{"formula": "p(2×1)-O/Mo(110) (0.5 ML, threefold hollow)", "case": "surface Mo atom (bonded to O and 10 Mo, and to O of the adsorbate; 1.0 Å below the adsorbate-free surface's top heavy atom) beside intact adsorbed CO2, coverage = 0.89/nm2", "xc": "RPBE ΔSCF on r2SCAN+rVV10 geometries", "binding energy of the Mo 3d5/2 photoemission line (zero at the Fermi level, calibrated using one measured line) [eV]": 228.25, "ΔBE(Mo 3d5/2) vs. the substrate peak [eV]": 0.35}